DFT results

With r²SCAN+rVV10, we obtain for the etch step (*Ge)3GeF + H2O(g) → (*Ge)2GeF(OH) + *GeH (H2O breaking the Ge-Ge back bond) on Ge(111) with one F on each top Ge atom (1.25 nm² supercell) an interatomic Ge-O distance in the activated complex (bond made by the reaction) of 1.83 angstrom, an interatomic Ge-H distance in the activated complex (bond made by the reaction) of 1.68 angstrom, an O-H separation at the saddle point (bond broken in the reaction) of 1.36 angstrom, a Ge–Ge distance at the saddle point, bond broken by the reaction of 3.28 angstrom and a lower bound for the TS imaginary mode (magnitude) of 745 1/cm.